DFT results

r2SCAN+rVV10 gives the etch step (*Ge)2(*GeCl)GeCl + MeOH(g) → (*Ge)2(*GeCl)Ge(OCH3) + HCl(g) (MeOH replacing Cl) on Cl/Ge(100)-(2×1) with Cl-Ge-Ge-Cl dimers (1.28 nm² slab model) (remark: not checked against measurements) an energy of adsorption before reaction (negative = favourable) of -0.40 eV, a reaction energy from separated reactants to separated products of 0.44 eV, a ΔE_rxn from isolated reactants to adsorbed products (before desorption) of 0.17 eV and an energy required to desorb the volatile reaction product of 0.26 eV. r2SCAN+rVV10 gives the etch step (*O)SiF3 + HF(g) → *OH + SiF4(g) (HF breaking the last Si-O back bond; once the site has reacted with 2 HF) on α-cristobalite SiO2(101) surface with a coverage of 4.9 F/nm² (1.63 nm² slab model) (remark: not checked against measurements) an energy of adsorption before reaction (negative = favourable) of -0.44 eV, a reaction energy from separated reactants to separated products of -0.08 eV, an energy of reaction for the most favourable site examined, with reactants and products at infinite separation of -0.18 eV, a ΔE_rxn from isolated reactants to adsorbed products (before desorption) of -0.50 eV and an energy required to desorb the volatile reaction product of 0.42 eV. HSE06-D3(BJ)//r2SCAN+rVV10 gives the etch step F2(g) → F (on a further Si) + F (on its neighbour Si and the site's own Si), with the surface's Si-Si (the named bond) parted (the first reaction of F2 near the Si-Si back bond of (*Si)2(*SiF)SiF) on (2×1)-reconstructed Si(100) carrying one F on every dimer atom (A = 1.18 nm² per surface cell) (remark: not checked against measurements) an adsorption energy of the reactant in the initial state, negative when bound of -0.03 eV and an energy of reaction, separated reactants to product of -5.59 eV. RPBE//r2SCAN+rVV10 predicts that the reaction AsH3(g) → AsH2* + H* (dissociative adsorption) at the two atoms of one dimer (bare Ge and bare Ge) on clean Si(001)-2×1, with its top three layers of Ge (2.36 nm² cell) (remark: not checked against measurements) has a ΔE_ads before reaction (negative if bound) of -0.17 eV and a product energy referenced to the separated reactants of -0.93 eV. r2SCAN+rVV10 gives the reaction H2O → OH* + H* (dissociative adsorption) on adsorbate-free amorphous InGaZnO4 (lateral cell size 1.16 nm²) (remark: not checked against measurements; one patch of a glass that a learned potential made) a pre-reaction adsorption energy (negative = energetically favorable) of -1.47 eV, a final-state energy referenced to the separated reactants of -1.50 eV and a reaction energy (from the separated reactants to the product, at the best site found) of -1.68 eV. rev-vdW-DF2//r2SCAN+rVV10 predicts that the reaction N-H* + SiH3(NiPr2) → N-SiH2(NiPr2)* + H2 (first ligand exchange) on NH2/NH-terminated β-Si3N4(0001) (6.0 and 6.0 nm⁻², respectively) (lateral cell size 1.50 nm²) (remark: not checked against measurements) has a pre-reaction adsorption energy (negative = energetically favorable) of -0.49 eV, a reaction energy from separated reactants to separated products of -0.90 eV, an energy of reaction ΔEr at the most favourable site studied (reactants and products both separated) of -0.94 eV, an E(adsorbed products before desorption) − E(separated reactants) of -0.99 eV and an energy change on desorption of the product molecule (adsorbed → gas) of 0.08 eV. HSE06-D3(BJ)//r2SCAN+rVV10 gives the reaction N-H* + WF6 → N-WF5* + HF (first ligand exchange) on AlN(10-10) with Al-NH2 and N-H surface groups, one on each top Al and N atom (lateral cell area of 0.93 nm²) (remark: not checked against measurements; other bonds change too) a ΔE_ads before reaction (negative if bound) of -1.45 eV, a reaction energy from separated reactants to separated products of -1.38 eV, an energy of reaction from isolated reactants to adsorbed products, before any product desorbs of -1.79 eV and an energy needed to release the adsorbed product into the gas phase of 0.41 eV. RPBE//r2SCAN+rVV10 predicts that the reaction SiH3CH3(g) → SiH2CH3* + H* (dissociative adsorption; SiH2CH3 goes to the C atom and H to the Si atom) at an atom of a step's edge and a top atom bonded to it (bare C and bare Si) on otherwise hydrogen-terminated 4H-SiC(0001) surface with steps one bilayer high (lateral cell area of 2.62 nm²) (remark: not checked against measurements) has a ΔE_ads before reaction (negative if bound) of -0.05 eV and a product energy referenced to the separated reactants of -1.65 eV.